Compound; Symmetry; measured; Method; Result
K2BaPb; P63/mmc; -; r²SCAN+rVV10; "ρ 3.72 g cm⁻³; energy relative to competing phases 81 meV atom⁻¹; cohesive energy E_c 2.10 eV per atom; DOS(E_F) 0.25 per eV per atom"
CaZn2N2; P-3m1; -; r²SCAN; "ρ 5.39 g cm⁻³; energy relative to competing phases -96 meV atom⁻¹; cohesive energy E_c 3.47 eV per atom"
K4SeTe3Zr; Pnma; -; r²SCAN; "ρ 3.23 g cm⁻³; energy relative to competing phases 11 meV atom⁻¹; cohesive energy E_c 3.37 eV per atom"
perovskite KNiF3; Pm-3m; density = 3.986 g/cm³ (cubic perovskite, 298 K, X-ray density); r²SCAN+U; "ρ 3.97 g cm⁻³; energy relative to competing phases -23 meV atom⁻¹"
La2O4Te3Th2; I4/mmm; -; r²SCAN; "ρ 8.03 g cm⁻³; energy relative to competing phases 67 meV atom⁻¹; cohesive energy E_c 6.52 eV per atom"
Cr2NiS2Se2; Imma; -; r²SCAN; "ρ 4.98 g cm⁻³; cohesive energy E_c 4.02 eV per atom; DOS(E_F) 0.18 per eV per atom"
AsBr3Ca3; Pm-3m; -; r²SCAN+rVV10; "ρ 3.54 g cm⁻³; energy relative to competing phases -13 meV atom⁻¹; cohesive energy E_c 4.07 eV per atom"
K3Na5Ti4O12; P1; -; r²SCAN+rVV10; "ρ 3.08 g cm⁻³; energy relative to competing phases 20 meV atom⁻¹; cohesive energy E_c 5.29 eV per atom"